DFT results

- w-AlN, $\mathrm{Zr_{Al}}$-$\mathrm{S_{N}}$ complex, charge +1, spin 1/2, about Cs symmetry, nucleus: N with 3 Al at 1.85 to 1.87 Å and 1 Zr at 2.13 Å, 2.13 Å from the atom with the most spin: r²SCAN on HSE06 geometries ¹⁴N NQCC -0.62 MHz, atomic spin population (Voronoi partitioning) 0.056 electrons
- initially unpassivated molybdenum (211) surface with nitrogen adsorbed to an areal density of 4.1 atoms/nm², 0.97 nm^2 surface supercell: r²SCAN+rVV10 (remark: a rebuilt layer, which a real surface needn't reach; r2SCAN+rVV10's magnetism here may be an artefact; this method missed its lab check on level shifts) vacuum level relative to the Fermi level 4.37 eV, ΔΦ relative to the unmodified surface 0.17 eV